| crystal | symmetry | case | theory | remark | density of states within about 0.4 eV of the Fermi level [states/eV per atom] |
|---|---|---|---|---|---|
| Ir3Ti2Zr3 | No. 193 | neutral Ti-on-Ir antisite defect, 32-atom cell | vdW-DF3-opt1 | - | 1.066 |
| W2Nb2S5Se3 | No. 1 | As on the Se site (site 3 of 3), 1 in 6 | HSE06 | - | 0.402 |
| body-centered tetragonal In | - | - | r2SCAN-L | - | 0.472 |
| BaSbAs2 | No. 12 | neutral Ba vacancy, 32-atom cell | r2SCAN | - | 0.298 |
| SnSi6C | P3m1 | Sb substituting for Sn, 1 in 4 | SCAN | - | 0.123 |
| InAuSTe | No. 8 | - | GAM | doubtful: this method may have relaxed the cell to another structure than the given one | 0.304 |
| NbHf4CN4 | No. 8 | neutral O interstitial defect, 30-atom cell | r2SCAN | - | 0.250 |
| ZnSr3N | No. 166 | Ni on the Zn site, 1 in 7 | r2SCAN+rVV10 | - | 0.683 |